{"formula": "SnS-structured monolayer GeSe", "case": "εxx = εyy = -2%, uniform P → −P switching in a fixed cell", "xc": "DFT-LDA", "remark": "not checked against measurements", "ferroelectric switching barrier [meV per 4-atom cell]": 9.12}